Computed values

MS-B86bl gives Ti3AlO(110) (#63) (8.7 Å thick film) (remark: doubtful: it includes the strain energy of another functional's geometry) a surface energy γ of 2.10 J/m². hybrid DFT (HSE06) gives cobalt monosilicide(100) (#62) (5.3 Å thick film) a magnetization M of 0.64 μB per atom. DFT (PBEsol) predicts that a neutral Ga antisite on the Pt site (site 1 of 3) in Ca2MnPt4Ga3 (#115) (30-atom simulation cell, with respect to the elemental phases) has an E_f of 1.37 eV. DFT (PBEsol) gives a substitutional Mn impurity at the Nb site in NbPd2 (#71) (1-in-9 replacement) a DOS within ~0.4 eV of EF of 0.641 states/eV per atom, a near-EF spin polarization of -1.48 %, a net μ_spin per cell of 2.386 Bohr magnetons and a maximum atom-resolved spin moment of 3.152 Bohr magnetons. TASK gives CsNaTiO3 (#63) a calculated largest gap near EF of 4.611 eV and a calculated HOMO-LUMO energy gap ΔEHL of 4.611 eV. DFT (PBEsol) predicts that CrFe3Sb4(10-10) (#164) (6.8 Å thick film) has a DOS within ~0.2 eV of EF of 1.267 states/eV per atom, a near-EF spin polarization of -44.13 % and a maximum atom-resolved spin moment of 2.875 Bohr magnetons. HISS gives Nb3Mo9S6As2Se16 (P31m) (close pair) a DOS within ~0.4 eV of EF of 0.295 states/eV per atom. SevenNet-l3i5 (machine-learned potential) predicts that Bi substituting for Te (next to 3 Cd and 1 Zn) in CdZn4Se2Te3 (Cm) (1 in 9) has a substitutional energy of 1.45 eV. DFT (r2SCAN) gives the (100) surface of YSc2N3 (Cmcm) (17.1 Å film) a CBM depth below vacuum of 2.36 eV. DFT (r2SCAN) predicts that silver ferrite(001) (#15) (5.0 Å thick film) has a workfunction of 4.49 eV. DFT (r2SCAN) gives CaCoSb2 (#129) an a-axis lattice constant of 4.331 Å, a c of 10.01 Å, a density of 6.062 g/cm³, a mean distance to the closest neighbouring atom of 2.835 Å and a closest atom–atom distance of 2.507 Å. hybrid DFT (HSE06) predicts that IrAl3 (P42/mnm) (remark: doubtful: it includes the strain energy of another functional's geometry) has a heat of formation of -0.71 eV atom⁻¹. DFT (r2SCAN) gives a neutral Mg antisite on the Ga site in InGaMgO4 (#160) (28 atoms/cell) an average outward displacement of the defect's nearest neighbors of 0.078 Å and a maximum change in position of a host atom of 0.200 Å. hybrid DFT (HSE06) gives Ba2AuCu(11-20) (#160) (11.4 Å thick film) a workfunction of 2.52 eV. DFT (PBEsol) gives manganese hexafluorotitanate (#225) an incompressibility of 81 GPa. hybrid DFT (HSE06) gives BaSrCu2Si2(11-20) (#164) (6.1 Å thick film) a workfunction of 2.83 eV. r2SCAN+D3(BJ) predicts that a 2D form of GaTeSiAs (#156) (2 layers thick) (remark: doubtful) has a valence band maximum below the vacuum level of 5.52 eV. DFT (r2SCAN) predicts that a substitutional B impurity at the C site in cadmium cyanamide (#166) (1-in-16 replacement) has an a-axis lattice constant of 3.542 Å, a c of 14.59 Å, a mean dopant–neighbour distance over the 2 closest atoms of 1.335 Å and a volume change per atom of -0.025 %. rev-vdW-DF2 predicts that Mg6RhAg (#139) (remark: doubtful: it includes the strain energy of another functional's geometry) has a heat of formation of -0.15 eV atom⁻¹. hybrid DFT (HSE06) gives a (100) surface slab of Fe5Rh (approximately 13 Å thick, with Ni on the outermost Fe sites) a DOS within ~0.2 eV of EF of 0.284 states/eV per atom, a near-EF spin polarization of -26.64 % and a maximum atom-resolved spin moment of 3.150 Bohr magnetons. hybrid DFT (HSE06) predicts that a neutral Ga vacancy (site 2 of 3) in Ga3Al3N5As (P3m1) (48-atom cell) has a DOS within ~0.4 eV of EF of 0.053 states/eV per atom. r2SCAN+rVV10 predicts that a substitutional Fe impurity at the Co site in Sr3CoPtO6 (#167) (1-in-4 replacement) has a net μ_spin per cell of 13 Bohr magnetons. DFT (r2SCAN) predicts that a neutral C-site vacancy in CeC3O6H3 (#160) (26 atoms/cell) has a DOS within ~0.4 eV of EF of 0.011 states/eV per atom, a net μ_spin per cell of 0.000 Bohr magnetons and a maximum atom-resolved spin moment of 0.000 Bohr magnetons. DFT (PBEsol) gives the (110) surface of TiVMoPt (F-43m) (6.5 Å film) a surface energy γ of 2.55 J/m².